Calculated properties

Compound  Space group  System  Theory  Remark  Result
4H-SiC  P63mc  Ir on Si's site, 4H polytype, charge 0, spin 1/2, on the hexagonal site of Si, about Cs symmetry, nucleus: C with 4 Si at 1.88 to 1.89 Å, 4.76 Å from the atom with the most spin, mean of 2 alike  r²SCAN on HSE06 geometries  in a test radical the isotropic part was over 25% off the all-electron value  isotropic ¹³C hyperfine coupling constant 20.6 MHz; b(¹³C) (where A∥ = a + 2b) 1.67 MHz
cubic diamond (carbon)  -  cobalt at a substitutional site, charge 0, spin 1/2, about C2v symmetry, nucleus: C with 4 C at 1.54 to 1.55 Å, 2.99 Å from the atom with the most spin, mean of 4 alike  HSE06 hybrid DFT  -  isotropic ¹³C hyperfine coupling constant 4.75 MHz; b(¹³C) (where A∥ = a + 2b) 0.82 MHz; ∫(ρ↑ − ρ↓) dV over the atom's Voronoi cell 0.004 electrons; PAW-sphere s spin population of the atom 0.001 electrons; p-orbital spin population in the atom's PAW sphere 0.002 electrons